First-principles data

Crystal & Symmetry & Method & Remark & ΔH_f [eV/atom] \\
\hline
GeSiCSn & No. 156 & r2SCAN & doubtful: it includes the strain energy of another functional's geometry & 0.46 \\